Simulation summary

Task: estimate the rev-vdW-DF2 result for atomic O on Mo3Si(110), Si termination, precovered by 11.8 O per nm² (cell cross-section 1.35 nm^2) (remark: the surface itself rearranges; the layer has a lower arrangement that the search missed).
Answer: d_min(O–Si), adsorbate O to surface Si 1.59 angstrom and d_min(O–Mo), adsorbate O to surface Mo 2.12 angstrom